Computed values

Formula, System, Functional, Remark, Activation energy from the adsorbed reactant [eV], Reverse barrier referenced to the products adsorbed separately [eV], "Transition-state destabilization relative to the clean surface, both energies referenced to the gas (positive = less stable) [eV]"
elementary step *N2H4 → 2 *NH2 on Ir(111) in the presence of 2.9 preadsorbed CH2CHCH2 species per nm², in-plane cell area 1.03 nm², optB88-vdW//rev-vdW-DF2, "the same calculation in rev-vdW-DF2 missed its lab check on clean surfaces' barriers; the layer rearranges into a higher form than its reference, and a lower one may exist", 0.24, 1.49, 0.63